How well do first-principles methods describe PuGa2 (P6/mmm)?

Density: calculated: DFT (PBEsol) 10.98 g/cm³; r2SCAN meta-GGA 9.67 g/cm³ | measured: 9.77 g/cm³ (AlB2 type, X-ray)